First-principles data

Bi1 Hf23 O48 (No. 8) by hybrid DFT (HSE06) => computed band gap 2.5 eV
K1 N1 O1 Si1(101) surface (No. 19) by DFT (r2SCAN) => surface energy 1.0 J/m2
Sr32Ge7RuN32 (C2), (110) surface by DFT (r2SCAN) => surface energy 0.8 J/m2
ordered In0.5Ga1.5O3(010) surface (No. 2) by DFT (r2SCAN) => ionization energy 7.0 eV
As24 Cd7 Mg5 Sn12 (No. 5) by r2SCANh => net magnetic moment 0.0 μB/atom
Hf2 Sn1(201) surface (No. 12) by DFT (r2SCAN) => work function 3.6 eV
Ga3 Zr5 (No. 193) by DFT (r2SCAN) => density 6.76 g/cm³, energy above competing phases 4 meV/atom, cohesive energy 5.20 eV/atom, states at Fermi level 0.63 per eV per atom
Li6MgTe4 (Cmcm) by DFT (r2SCAN) => shear modulus 17 GPa, Young's modulus 41 GPa
As1 Ga2 Sb1 Te2 Zn2 (No. 6) by r2SCAN+rVV10 => density 5.61 g/cm³, cohesive energy 2.93 eV/atom
Fe2 Pd1 (No. 227) by DFT (r2SCAN) => density 9.27 g/cm³, energy above competing phases 65 meV/atom, cohesive energy 4.49 eV/atom, states at Fermi level 0.48 per eV per atom
Tb4Zr2N5 (C2/m) by DFT (r2SCAN) => bulk modulus 169 GPa
Al1 Pd6 Si1 Sn1(11-21) surface (No. 174) by RPBE => adsorption energy of O by RPBE 0.36 eV, adsorption energy of CO by RPBE -1.16 eV, adsorption energy of O less that of CO by RPBE 1.52 eV